Simulation summary

formula & symmetry & method & result \\
\hline
AlAu6Pd & Amm2, No. 38 & r2SCAN meta-GGA & resistivity × MFP, worst axis 14.3 ×10⁻¹⁶ Ω m² \\
Co5Ga4Ta & P4/mmm, No. 123 & r2SCAN meta-GGA & resistivity × MFP, worst axis 36.2 ×10⁻¹⁶ Ω m² \\
Ca3Pd2Si2 & Pbcm, No. 57 & r2SCAN meta-GGA & resistivity × MFP, worst axis 136 ×10⁻¹⁶ Ω m² \\
Ni5SbZn & P4/mmm, No. 123 & r2SCAN meta-GGA & resistivity × MFP, worst axis 22.9 ×10⁻¹⁶ Ω m² \\
Al2BaGa2Mg & P-3m1, No. 164 & r2SCAN meta-GGA & resistivity × MFP, worst axis 26.5 ×10⁻¹⁶ Ω m² \\
CeCo4B4 & P42/nmc & r2SCAN meta-GGA & resistivity × MFP, worst axis 38.0 ×10⁻¹⁶ Ω m² \\
Pd5InSe & P4/mmm & r2SCAN meta-GGA & resistivity × MFP, worst axis 19.3 ×10⁻¹⁶ Ω m² \\
BiGaSn2 & P4/mmm, No. 123 & r2SCAN+rVV10 & resistivity × MFP, worst axis 10.8 ×10⁻¹⁶ Ω m² \\
La2Pd2Si & C2/c, No. 15 & r2SCAN meta-GGA & resistivity × MFP, worst axis 103 ×10⁻¹⁶ Ω m² \\
BiInPt2 & P-6m2, No. 187 & r2SCAN meta-GGA & resistivity × MFP, worst axis 20.5 ×10⁻¹⁶ Ω m² \\
Al6CrZr & P4/mmm, No. 123 & r2SCAN meta-GGA & resistivity × MFP, worst axis 22.9 ×10⁻¹⁶ Ω m²; spin polarization P of the electric current -26 % \\
Ag2Au8Ca & C2/m, No. 12 & r2SCAN meta-GGA & resistivity × MFP, worst axis 16.9 ×10⁻¹⁶ Ω m² \\
Ti6C4As & Cmcm & r2SCAN meta-GGA & resistivity × MFP, worst axis 69.9 ×10⁻¹⁶ Ω m² \\
BaGePd2 & Pmmn, No. 59 & r2SCAN meta-GGA & resistivity × MFP, worst axis 243 ×10⁻¹⁶ Ω m² \\
CoIrMo2 & Pmm2, No. 25 & r2SCAN meta-GGA & resistivity × MFP, worst axis 12.1 ×10⁻¹⁶ Ω m² \\
NbRh3 & P63/mmc & r2SCAN meta-GGA & resistivity × MFP, worst axis 9.85 ×10⁻¹⁶ Ω m² \\
PtTe & P42/mmc, No. 131 & r2SCAN+rVV10 & resistivity × MFP, worst axis 245 ×10⁻¹⁶ Ω m² \\
CoIn2O8Te & Cmmm, No. 65 & r2SCAN+U & resistivity × MFP, worst axis 78.0 ×10⁻¹⁶ Ω m² \\
In2PdPr & I4mm, No. 107 & r2SCAN meta-GGA & resistivity × MFP, worst axis 66.4 ×10⁻¹⁶ Ω m² \\
Ga3Ni4Sc2 & Cmce, No. 64 & r2SCAN meta-GGA & resistivity × MFP, worst axis 17.5 ×10⁻¹⁶ Ω m² \\
BiGe3Sc8Te4 & R-3m, No. 166 & r2SCAN meta-GGA & resistivity × MFP, worst axis 42.5 ×10⁻¹⁶ Ω m² \\
Ca2Ni3CuAs4 & P-4m2 & r2SCAN meta-GGA & resistivity × MFP, worst axis 28.4 ×10⁻¹⁶ Ω m² \\
Mg3AuGa3 & C2/m & r2SCAN meta-GGA & resistivity × MFP, worst axis 25.9 ×10⁻¹⁶ Ω m² \\
SrMgZnAl2 & Imm2 & r2SCAN meta-GGA & resistivity × MFP, worst axis 16.7 ×10⁻¹⁶ Ω m² \\
Ba2Ir4SbSn3 & P-4m2, No. 115 & r2SCAN meta-GGA & resistivity × MFP, worst axis 103 ×10⁻¹⁶ Ω m² \\
Ag5Al & Pmmn, No. 59 & r2SCAN meta-GGA & resistivity × MFP, worst axis 11.4 ×10⁻¹⁶ Ω m² \\
AsNi3S & Pmc21, No. 26 & r2SCAN meta-GGA & resistivity × MFP, worst axis 27.8 ×10⁻¹⁶ Ω m² \\
NbPtTa6 & Amm2, No. 38 & r2SCAN meta-GGA & resistivity × MFP, worst axis 12.5 ×10⁻¹⁶ Ω m² \\
Hf4RhRu3 & Pmmm, No. 47 & r2SCAN meta-GGA & resistivity × MFP, worst axis 16.1 ×10⁻¹⁶ Ω m² \\
BiIn2Sn & P4/mmm, No. 123 & r2SCAN+rVV10 & resistivity × MFP, worst axis 9.62 ×10⁻¹⁶ Ω m² \\
Ca2ScAu4Ga3 & P-4m2 & r2SCAN meta-GGA & resistivity × MFP, worst axis 28.8 ×10⁻¹⁶ Ω m² \\
Ta3W & R-3m, No. 166 & r2SCAN meta-GGA & resistivity × MFP, worst axis 5.85 ×10⁻¹⁶ Ω m² \\